Calculated properties

When the (103) surface plane of tetragonal YCo2B2 (yttrium cobalt boride) (I4/mmm) (terminated by Co over B) is calculated with DFT-r2SCAN, the specific surface energy is 2.23 J/m2.
When the (001) surface of Ni5Ge (C2/m) (ending in half a plane of Ge over Ni) is calculated with DFT-r2SCAN, the specific surface energy is 2.00 J/m2.
We ran DFT-r2SCAN on the (100) surface plane of triclinic Sr3Ga4O9 (strontium gallium oxide) (P-1) (terminated by O over Sr) and found that its specific surface energy is 0.75 J/m2.
We ran DFT-r2SCAN on the (111) surface plane of orthorhombic Eu2AuGe3 (europium gold germanide) (Fmmm) (terminated by 2 Ge over 2 Eu) and found that its specific surface energy is 0.79 J/m2.
We ran DFT-r2SCAN on the (001) surface plane of orthorhombic MoN (molybdenum nitride) (Pnma) (terminated by N over Mo) and found that its specific surface energy is 2.31 J/m2.
We ran DFT-r2SCAN on the (001) surface of La2Rh5B4 (Fmmm) (ending in half a plane of Rh over La) and found that its specific surface energy is 2.07 J/m2.
We ran DFT-r2SCAN on the (10-11) surface of TiP-type ZrAs (P63/mmc) (ending in half a plane of As over As and Zr) and found that its specific surface energy is 1.38 J/m2.
When the (001) surface plane of monoclinic AgSc(SO4)2 (C2/m) (terminated by a half layer of Ag over O) is calculated with DFT-r2SCAN, the specific surface energy is 0.30 J/m2.
When the (0001) surface plane of rhombohedral SrNi2(AsO4)2 (R-3) (terminated by a half layer of Sr over O) is calculated with r2SCAN+U, the specific surface energy is 0.50 J/m2.
When the (10-14) surface of beta-MoB2 (R-3m) (ending in MoB2 over MoB2) is calculated with DFT-r2SCAN, the specific surface energy is 2.40 J/m2.
We ran r2SCAN+rVV10 on the (0001) surface plane of hexagonal BaO (barium oxide) (P63/mmc) (terminated by BaO over BaO) and found that its specific surface energy is 0.44 J/m2.
When the (11-20) surface of Zn2Sc2O5 (R3m) (ending in Zn2Sc2O5 over Zn2Sc2O5) is calculated with DFT-r2SCAN, the specific surface energy is 1.07 J/m2.
We ran DFT-r2SCAN on the (20-1) surface plane of monoclinic Bi3In5S12 (bismuth indium sulfide) (C2/m) (terminated by a half layer of In over 2 S) and found that its specific surface energy is 0.42 J/m2.
We ran DFT-r2SCAN on the (102) surface of MgHgZn2S4 (I-42m) (ending in MgHgZn2S4 over MgHgZn2S4) and found that its specific surface energy is 0.48 J/m2.
We ran DFT-r2SCAN on the (112) surface plane of monoclinic Zr3Rh7Si4 (zirconium rhodium silicide) (C2/m) (terminated by RhSi2 over Rh) and found that its specific surface energy is 1.88 J/m2.
When the (110) surface plane of tetragonal Ho2CdGe2 (holmium cadmium germanide) (P4/mbm) (terminated by a half layer of Cd over Ho) is calculated with DFT-r2SCAN, the specific surface energy is 1.25 J/m2.
When the (0001) surface of Ba3P2S8 (P-3m1) (ending in Ba over 3 S) is calculated with r2SCAN+rVV10, the specific surface energy is 0.44 J/m2.
We ran DFT-r2SCAN on the (10-11) surface of SiO2 (P6222) (ending in O over Si) and found that its specific surface energy is 1.18 J/m2. Experiment gives SiO2 (quartz, P3121) a surface energy of 0.5 J/m² ((10-11) face, 77 K).
When the (112) surface of ScVO4 (Cmcm) (ending in O over O, O and VO) is calculated with DFT-r2SCAN, the specific surface energy is 0.72 J/m2.
When the (010) surface plane of orthorhombic RbCdZrF7 (rubidium cadmium zirconium fluoride) (Cmcm) (terminated by a half layer of Rb over F) is calculated with DFT-r2SCAN, the specific surface energy is 0.33 J/m2.
We ran r2SCAN+rVV10 on the (101) surface of RbBa4Sb3O (I4/mcm) (ending in half a plane of RbBa2 over Sb) and found that its specific surface energy is 0.68 J/m2.
When the (010) surface of Ca2GeS4 (Pnma) (ending in half a plane of Ca over S) is calculated with r2SCAN+rVV10, the specific surface energy is 0.78 J/m2.
When the (100) surface of ZrRh2Pt (P4/mmm) (ending in half a plane of RhPt over ZrRh) is calculated with DFT-r2SCAN, the specific surface energy is 2.62 J/m2.
We ran DFT-r2SCAN on the (100) surface of Sr3AlHO4 (I4/mcm) (ending in Sr over 2 O) (remark: The ionisation energy lies outside the usual range, so it may be wrong; The electron affinity lies outside the usual range, so it may be wrong) and found that its specific surface energy is 1.09 J/m2.